Simulation summary

Calculations on AlGaSi₄Y₄ (#12) with HSE06 yield a DOS within ~0.4 eV of EF of 0.381 states/eV per atom, a polycrystalline shear modulus in the Voigt-Reuss-Hill approximation of 58.29 GPa, a VRH-averaged elastic modulus E of 143.5 GPa, a maximum zone-centre phonon frequency ω_max of the modelled cell of 386.6 1/cm, a mixing energy relative to Y₂AlSi₂ and Y₂GaSi₂ in the Immm structure of 1.866 meV atom⁻¹ and a VRH Poisson's ratio of 0.231.
With PBEsol, we obtain for Si₈TiW₃ (#123) a DOS within ~0.4 eV of EF of 0.223 states/eV per atom, a polycrystalline shear modulus in the Voigt-Reuss-Hill approximation of 172.4 GPa, a VRH-averaged elastic modulus E of 405.5 GPa, a single-crystal elastic constant C11 of 359.2 GPa, a single-crystal elastic constant C12 of 146.7 GPa and a single-crystal elastic constant C13 of 101.4 GPa.